According to HSE, Mo at the Nb position (Mo<sub>Nb</sub>) (site 2 of 4) in VNb<sub>4</sub>O<sub>12</sub> (space group #1) (1 in 8) has a substitutional energy of 3.14 eV. At the HSE level, the (11-20) surface of Li2Ba2PSb (space group P-6m2) (9.4 Å film) shows a surface energy of 0.63 J m⁻². According to GGA-PBEsol, Sn at the Ti position (Sn<sub>Ti</sub>) in LiNbO3-type zinc metatitanate (1 in 8) has a substitutional energy of 4.34 eV. According to LDA, As at the Sn position (As<sub>Sn</sub>) (next to 2 Ge, 1 Si and 1 Sn) in ordered Sn<sub>0.375</sub>Ge<sub>0.375</sub>Si<sub>0.25</sub> (space group #6) (1 in 12) has an average DOS within approximately ±0.4 eV of the Fermi level of 0.159 states/eV per atom. According to HSE, a neutral Au vacancy (V<sub>Au</sub>) in PdAu<sub>2</sub>Al<sub>6</sub> (space group #12) (45-atom cell, from the pure elements) (remark: doubtful: it includes the strain energy of another functional's geometry) has a formation enthalpy of 2.61 eV. At the PBEsol+DMFT level, a (100)-oriented surface of SrCuCrAs<sub>2</sub> (space group #119) (8.0 Å film) shows a largest screened d-shell local moment in the paramagnetic phase of 3.798 μ_B and a max. d-shell μ<sub>inst</sub> of 3.966 μ_B. According to r²SCAN, InGeTe<sub>3</sub> (space group #11) has a volume of 31.9 Å³/atom. At the r²SCAN level, RuCo<sub>2</sub>Cu<sub>4</sub>Au<sub>2</sub> (space group #71) shows an average distance from Co to its 12 nearest neighbors of 2.670 Å. According to r²SCAN+rVV10, a two-dimensional structure of ZrPt<sub>2</sub>S<sub>2</sub>Se<sub>4</sub> (space group #8) (1 layer) (remark: doubtful: it includes the strain energy of another functional's geometry) has a heat of formation of -0.76 eV/atom. At the LDA level, the neutral point defect Au_Hf in AuHf3N (space group #221) (40-atom cell) shows an average DOS within approximately ±0.4 eV of the Fermi level of 0.561 states/eV per atom. According to LDA, BaPb<sub>3</sub> (space group #166) has an average DOS within approximately ±0.4 eV of the Fermi level of 0.513 states/eV per atom. According to r²SCAN+rVV10, Ta<sub>2</sub>Co<sub>3</sub>Si (space group #194) (remark: doubtful: it includes the strain energy of another functional's geometry) has a heat of formation of -0.42 eV/atom. At the r²SCAN level, the (001) surface of BaCu2HfSe4 (space group I222) (12.7 Å film) shows a calculated energy gap of 1.87 eV. At the r²SCAN level, Li at the Mg position (Li<sub>Mg</sub>) in Ca<sub>3</sub>MgO<sub>4</sub> (space group #47) (1 in 4) (remark: doubtful: the moment doesn't fit the electron count, so bands are partly filled on this k-mesh) shows a total magnetic moment per cell of 0.776 μ_B and a largest on-site spin moment of 0.072 μ_B. At the HSE level, a neutral Zn-on-La antisite defect (Zn<sub>La</sub>) in LaCu<sub>2</sub>Zn<sub>2</sub> (space group #139) (25-atom cell) shows an average DOS within approximately ±0.4 eV of the Fermi level of 0.471 states/eV per atom. According to HSE, a neutral Au vacancy (V<sub>Au</sub>) (next to 6 Bi and 2 Rh) in RhAu<sub>2</sub>Bi<sub>4</sub> (space group #12) (28-atom cell) has an average DOS within approximately ±0.4 eV of the Fermi level of 0.404 states/eV per atom. At the vdW-DF-cx level, a (001)-oriented surface of SrRuPb<sub>2</sub>O<sub>6</sub> (space group #14) (4.1 Å film) shows a largest on-site spin moment of 0.002 μ_B. At the WC level, a neutral Pt interstitial in SrPt3P (space group C2/m) (30-atom cell) shows an average DOS within approximately ±0.4 eV of the Fermi level of 0.310 states/eV per atom. At the r²SCAN level, a (010)-oriented surface of Hg<sub>2</sub>ZnS<sub>3</sub> (space group #36) (10.5 Å film) shows an electron affinity of 4.68 eV. At the HSE level, Mg at the Na position (Mg<sub>Na</sub>) (6-fold site) in Na<sub>5</sub>LaW<sub>4</sub>O<sub>16</sub> (space group #88) (1 in 10) shows an a-axis length of 11.66 Å, a lattice constant c of 11.34 Å, a ⟨d<sub>NN</sub>⟩ (dopant site, 6-fold coordination) of 2.155 Å and a relative change in mean atomic volume of -2.280 %. According to r²SCAN, a (11-20)-oriented surface of Sr<sub>2</sub>RhZn (space group #160) (4.3 Å film) (remark: doubtful) has an average DOS within approximately ±0.2 eV of the Fermi level of 0.718 states/eV per atom. According to SOGGA, Ta<sub>2</sub>Nb<sub>2</sub>VN<sub>5</sub> (space group #187) has an average DOS within approximately ±0.4 eV of the Fermi level of 0.151 states/eV per atom. According to GGA-PBEsol, a (101)-oriented surface of Rb<sub>2</sub>TeCl<sub>2</sub>Br<sub>4</sub> (space group #87) (12.2 Å film) (remark: doubtful: the cells may differ in a second way, such as a distortion that only some of them made, so their differences needn't come from the stated change) has a surface energy of 0.05 J m⁻². According to HSE06+D3, ordered W<sub>0.5</sub>Mo<sub>0.5</sub>S<sub>2</sub> (space group #7) has a volume of 17.9 Å³/atom.